Calculated properties

Compound; System; Theory; Remark; ΔE between final and initial polarization states, E_final − E_initial, with dopants kept on their original sites [meV per formula unit]; Psp (half the switching charge along c) [μC/cm²]
polar Pca2₁ ZrO2 with cation-site fractions of 6.25% Y and 6.25% V; stress-free, one quasi-random Zr28Y2V2O64 cell, uniform polarization reversal through the tetragonal structure; r²SCAN; not checked against measurements; -3.9; 36.8